First-principles data

MoVW2 (F-43m) was studied in DFT (PBEsol), where its D(E) averaged from about 0.2 eV below to about 0.2 eV above E_F equals 0.455 states/eV per atom, its mean Fermi velocity ⟨v_F⟩ equals 7.061 10⁵ m/s, its directionally averaged bare plasma frequency equals 7.307 eV and its (ρλ)_avg over directions equals 7.988 10⁻¹⁶ Ω m².